Calculated properties

Cu2ZnSiS4 (Pmn2_1, orthorhombic), on the r2SCAN structure / r²SCANh / calculated band gap: 2.52 eV; vs experiment: band gap 3.04 eV (orthorhombic, wurtzite-derived)
ZnCr2O4 (Fd-3m, cubic), on the r2SCAN+U structure / r²SCAN0 / calculated band gap: 6.11 eV
jeppeite (K2Ti6O13) (C2/m) / HSE06 / calculated band gap: 4.55 eV; vs experiment: band gap 3.5 eV (powder)
Tl4Ta2S11 (P-1) / HSE06, corrected for spin-orbit coupling / calculated band gap: 2.30 eV
wurtzite CuH / BLYP / calculated band gap: 0.54 eV
In2Te3 (Imm2, orthorhombic), on the r2SCAN+rVV10 structure / DD-RSH-CAM with spin-orbit coupling / calculated band gap: 1.02 eV; vs experiment: In2Te3 (F-43m): band gap 1.0 eV (298 K)
GaF3 (R-3c, rhombohedral), on the r2SCAN structure / HSE06 / calculated band gap: 7.73 eV; vs experiment: band gap 9.6 eV (rhombohedral)
K2Te (Fm-3m), on the r2SCAN+rVV10 structure / DD-RSH-CAM with spin-orbit coupling / calculated band gap: 4.00 eV
Li2MoO3(TeO3) (P21/c) / B3LYP / calculated band gap: 4.68 eV
Cs2CuCl4 (Pnma, orthorhombic) / RPBE / calculated band gap: 0.55 eV
Zn2MoO4(SeO3) (P2_1, monoclinic), on the r2SCAN structure / r²SCANh / calculated band gap: 5.05 eV
β-RuP4 (P-1, triclinic) / HSEsol / calculated band gap: 1.91 eV; vs experiment: band gap 0.64 eV (h, triclinic, powder, 400 to 550 K, thermal gap, twice the resistivity activation energy, resistivity vs temperature)